{"formula": "monoclinic SrNiCuAu", "sg": "Pm", "case": "periodic 1/1 multilayer", "xc": "PET-OMat-S (machine-learned potential)", "K_0 [GPa]": 59}
{"formula": "tetragonal CrFeSiGe", "sg": "P4/nmm", "case": "periodic 1/1 multilayer", "xc": "MACE-MPA-0 (machine-learned potential)", "formation enthalpy [eV atom⁻¹]": -0.01}
{"formula": "InGaPSb", "sg": "P2221", "xc": "HLE16", "median of the optical transition energies [eV]": 3.446}
{"formula": "orthorhombic CoNiFe2", "sg": "Imm2", "xc": "DFT (LDA)", "computed band gap E_g [eV]": 0.00}
{"formula": "monoclinic Hf2CoPt", "sg": "P21/m", "xc": "DFT (r2SCAN)", "N(E) within ~0.4 eV of E_F [states/eV per atom]": 0.685}
{"formula": "rhombohedral CaTiSb2", "sg": "R-3m", "xc": "DFT (r2SCAN)", "atomic volume [A^3/atom]": 26.4}
{"formula": "tetragonal RbKCu2C4", "sg": "P-4m2", "case": "periodic 1/1 multilayer", "xc": "DFT (r2SCAN)", "absorption edge at α = 10 μm⁻¹ [eV]": 2.414, "reflectance (589 nm) [%]": 18.36, "real part of the complex refractive index at 589 nm": 2.497, "absorption index k at 589 nm": 0.062, "real part of the complex refractive index at 193 nm": 1.504, "absorption index k at 193 nm": 0.455}
{"formula": "Zr3N", "sg": "R-3c", "xc": "DFT (r2SCAN)", "calculated density [g/cm^3]": 6.541, "mean nearest-neighbour (NN) spacing [Å]": 2.266, "unit cell dimension a [Å]": 5.670, "c-axis lattice parameter [Å]": 15.74, "average distance from Zr to its 2 nearest neighbors [Å]": 2.266}